{"formula": "H-terminated Si(001)-(2×1)", "case": "reaction H* + H* → H2(g) (recombinative desorption) at the two atoms of one dimer (Si-H and Si-H), 2.36 nm² cell", "xc": "r2SCAN+rVV10", "remark": "this method missed its lab check on barriers", "ΔE‡ [eV]": 2.69, "barrier for the back reaction of the adsorbed products [eV]": 0.51}
{"formula": "hydroxylated (101) surface of α-cristobalite SiO₂, 4.9 OH nm⁻², all single silanols", "case": "reaction O-SiH2(NEt2)* + NH3 → O-SiH2(NH2)* + HNEt2 (co-reactant's ligand exchange; following O-H* + SiH2(NEt2)2 → O-SiH2(NEt2)* + HNEt2; the grafted Si is bonded to one O of the surface), 1.63 nm² cell", "xc": "RPBE//r2SCAN+rVV10", "remark": "r2SCAN+rVV10 missed its lab check on barriers; a higher saddle may lie on the way; the saddle covers only part of the step", "forward reaction barrier from the adsorbed state [eV]": 0.75, "apparent activation energy (TS relative to the separated reactants) [eV]": 0.63, "barrier for the back reaction of the adsorbed products [eV]": 0.89, "ΔE‡_overall, largest rise from any state to a subsequent one, desorption step included [eV]": 0.75}